## single Mn atom on freestanding 1H-MoTe₂ monolayer with one Te vacancy in the top Te layer
r2SCAN+rVV10 results
remark: not checked against measurements; the path didn't fully converge; assumes that the spin changes freely; leaving the opening costs more
barrier to pass through the sheet from where it lands (from above): 1.73 eV
barrier to pass through the sheet from where it lands (from below): 1.73 eV

## one Ir atom on ideal, vacancy-free freestanding monolayer graphene
rev-vdW-DF2 on r2SCAN+rVV10 geometries results
remark: not checked against measurements
barrier to pass through the sheet from where it lands: 6.61 eV